First-principles data

Q: What does harmonic transition-state theory on optB88-vdW//rev-vdW-DF2 give for the reaction SiHCl3* → SiHCl2* + Cl* on Si-terminated tetragonal MoSi2(112) precovered with 12.1 O per nm² (1.24 nm² cell) (remark: the same calculation in rev-vdW-DF2 missed its lab check on clean surfaces' barriers; the layer has a lower arrangement that the search missed; the surface itself rearranges; may include a further rebuilding of the surface; the barrier may be too low, as DFT didn't follow the whole path)?
A: The log10 of the probability of reaction per impinging gas molecule at 300 °C, provided the layer does not block it is -8.9.

Q: What does harmonic transition-state theory on optB88-vdW//rev-vdW-DF2 give for the surface reaction N<sub>2</sub>H<sub>4</sub>(ads) → 2 NH<sub>2</sub>(ads) on Ir(111) with CH<sub>2</sub>CHCH<sub>2</sub> preadsorbed at a coverage of 2.9 nm⁻² (A = 1.03 nm²) (remark: the same calculation in rev-vdW-DF2 missed its lab check on clean surfaces' barriers; the layer rearranges into a higher form than its reference, and a lower one may exist; any barrier to entering the layer is left out)?
A: The log10 of the probability of reaction per impinging gas molecule at 300 °C, provided the layer does not block it is 0.0.

Q: What does harmonic transition-state theory on r2SCAN+rVV10//rev-vdW-DF2 give for the reaction Ru(cymene)(chd)* → Ru(chd)* + cymene* on Ru(10-15) precovered with 0.6 cymene per nm² (1.69 nm² cell, chd: 1,3-cyclohexadiene, cymene: p-cymene) (remark: the same calculation in rev-vdW-DF2 missed its lab check on clean surfaces' barriers; the barrier may be far too high, as the path may not begin at the reactant's lowest pose; the search may have missed a lower arrangement of the layer; may be too fast, as any rise to the separated fragments isn't counted)?
A: The log10 of the probability of reaction per impinging gas molecule at 300 °C, provided the layer does not block it is 0.0.

Q: What does harmonic transition-state theory on RPBE//rev-vdW-DF2 give for the reaction CH3CH2I* → CH2CH2I* + H* on Mo(110) precovered with 4.5 N(CH3)2 per nm² (1.12 nm² cell) (remark: the layer rearranges into a higher form than its reference, and a lower one may exist; a lower path, on which other bonds change too, may exist; may be too fast, as any rise to the separated fragments isn't counted; a reactant or product has no intact minimum)?
A: The log10 of the probability of reaction per impinging gas molecule at 300 °C, provided the layer does not block it is -19.0.

Task: estimate the harmonic transition-state theory on RPBE//rev-vdW-DF2 result for the reaction NiCp2* → Ni(Cp)* + (Cp)* on Ni/Si-terminated NiSi(111) precovered with 3.9 I per nm² (1.54 nm² cell) (remark: the layer rearranges into a higher form than its reference, and a lower one may exist; any barrier to entering the layer is left out; DFT didn't follow the whole path; may be too fast, as any rise to the separated fragments isn't counted).
Answer: log10 of the probability of reaction per impinging gas molecule at 300 °C, provided the layer does not block it -25.3

Q: What does harmonic transition-state theory on r2SCAN+rVV10//rev-vdW-DF2 give for WCl<sub>6</sub>(a) → WCl<sub>5</sub>(a) + Cl(a) on Si-terminated t-WSi<sub>2</sub>(112) predosed to a coverage of 7.2 H atoms/nm² (A = 1.24 nm²) (remark: the same calculation in rev-vdW-DF2 missed its lab check on clean surfaces' barriers; the layer rearranges into a higher form than its reference, and a lower one may exist; any barrier to entering the layer is left out; no saddle, and the path may rise further; may be too fast, as any rise to the separated fragments isn't counted)?
A: The log10 of the probability of reaction per impinging gas molecule at 300 °C, provided the layer does not block it is 0.0.

Task: estimate the harmonic transition-state theory on RPBE//rev-vdW-DF2 result for the reaction Sc(Me-amd)Cp2* → Sc(cyclo[CCHCHCHCH])(Me-amd)(Cp)* + H* on Sc/Si-terminated ScSi(010) (axes c < a < b) (Me-amd: N,N'-dimethylacetamidinate).
Answer: reactive sticking coefficient at 300 °C (log10) -16.2

Q: What does harmonic transition-state theory on RPBE//rev-vdW-DF2 give for RhCl(PF3)2(ads) → RhCl(PF3)(ads) + PF3(ads) on O-covered Rh(211), initial O coverage 7.9 atoms nm⁻² (1.78 nm² cell) (remark: the barrier may be far too high, as the path may not begin at the reactant's lowest pose; the layer rearranges into a higher form than its reference, and a lower one may exist; may be too fast, as any rise to the separated fragments isn't counted)?
A: The log10 of the probability of reaction per impinging gas molecule at 300 °C, provided the layer does not block it is -9.5.